Within r2SCAN+rVV10, NbBr4(100) (C2/m) (outermost layer Br, subsurface Br and 2 Br) is found to have an outer atoms move out from slab middle (Br) of 0.03 Å.
The (101) surface of CaAu2 (Imma) (ending in Ca over 2 Au) was studied in r2SCAN, where its outer atoms move out from slab middle (Ca) equals -0.42 Å.
Within r2SCAN, Mg4ZnO5(101) (C2/m) (outermost layer Mg4ZnO5, subsurface Mg4ZnO5) is found to have an outer atoms move out from slab middle (O) of 0.02 Å, an outer atoms move out from slab middle (Mg) of -0.03 Å and an outer atoms move out from slab middle (Zn) of -0.01 Å.
Within r2SCAN, CoCu3Al4(104) (P4/mmm) (outermost layer CoCu3Al4, subsurface CoCu3Al4) is found to have an outer atoms move out from slab middle (Co) of -0.12 Å.
Within r2SCAN, Mg2Ag2In(20-1) (C2/c) (outermost layer Mg, subsurface Ag2In) is found to have an outer atoms move out from slab middle (Mg) of 0.10 Å.
ScNb4C4(110) (I4/m) (outermost layer a half layer of Sc, subsurface NbC) was studied in r2SCAN, where its outer atoms move out from slab middle (Sc) equals -0.05 Å.
The (10-10) surface of GdCd2 (P6/mmm) (ending in Cd over Gd) was studied in r2SCAN, where its outer atoms move out from slab middle (Cd) equals 0.04 Å.
Within r2SCAN, the (0001) surface of La4Ti3O12 (R-3) (ending in La over 3 O) is found to have an outer atoms move out from slab middle (La) of -0.25 Å.
Ni3Cu(001) (C2/m) (outermost layer a half layer of Cu, subsurface Ni) was studied in r2SCAN, where its outer atoms move out from slab middle (Cu) equals -0.08 Å.
Within r2SCAN, the (02-3) surface of Fe2Co13 (P-1) (ending in Fe2Co13 over Fe2Co13) is found to have an outer atoms move out from slab middle (Fe) of 0.07 Å and an outer atoms move out from slab middle (Co) of -0.06 Å.
Within r2SCAN+rVV10, Cs2Li3I5(31-1) (C2/m) (outermost layer Li, subsurface Cs) is found to have an outer atoms move out from slab middle (Li) of -0.46 Å.
YB6(111) (Pm-3m) (outermost layer 3 B, subsurface Y) was studied in r2SCAN, where its outer atoms move out from slab middle (B) equals -0.12 Å.
monoclinic BaBiO3(001) (C2/m) (outermost layer a half layer of Bi, subsurface 2 O) was studied in r2SCAN, where its outer atoms move out from slab middle (Bi) equals -0.14 Å.
ZrTaO4(001) (P2_1/c) (outermost layer O, subsurface O and ZrTa) was studied in r2SCAN, where its outer atoms move out from slab middle (O) equals -0.21 Å.
The (100) surface of half-Heusler MgNiBi (F-43m) (ending in half a plane of Ni over MgBi) was studied in r2SCAN, where its outer atoms move out from slab middle (Ni) equals -0.35 Å.
La6SiSe3S2(100) (C2/m) (outermost layer La2SeS, subsurface La2SiSe) was studied in r2SCAN+rVV10, where its outer atoms move out from slab middle (Se) equals 0.16 Å and its outer atoms move out from slab middle (S) equals 0.04 Å.
Within r2SCAN, B1 ScAs(111) (outermost layer a half layer of As, subsurface Sc) is found to have an outer atoms move out from slab middle (As) of -0.07 Å.
Within r2SCAN, SrRh2Ge2(101) (I4/mmm) (outermost layer a half layer of Sr, subsurface Rh) is found to have an outer atoms move out from slab middle (Sr) of -0.12 Å.
Within r2SCAN, Mg3N2(10-11) (R-3c) (outermost layer a half layer of Mg, subsurface N, Mg and Mg) is found to have an outer atoms move out from slab middle (Mg) of -0.34 Å.
Within r2SCAN, the (10-12) surface of Mo2Ga2C (P63/mmc) (ending in Mo over Ga) is found to have an outer atoms move out from slab middle (Mo) of -0.19 Å.
Within r2SCAN+rVV10, the (001) surface of Cs2HgI4 (P21/m) (ending in Cs over I) is found to have an outer atoms move out from slab middle (Cs) of -0.24 Å.
Ba2CrO4(100) (Pnma) (outermost layer O (out of BaO), subsurface Ba (out of BaO) and Ba) was studied in r2SCAN+U, where its outer atoms move out from slab middle (O) equals -0.25 Å.
LaCr6S8(11-20) (R-3) (outermost layer S, subsurface CrS) was studied in r2SCAN, where its outer atoms move out from slab middle (S) equals 0.06 Å.
Within r2SCAN, La2Cu3Ga(111) (Fmmm) (outermost layer 2 Cu, subsurface 2 La) is found to have an outer atoms move out from slab middle (Cu) of -0.27 Å.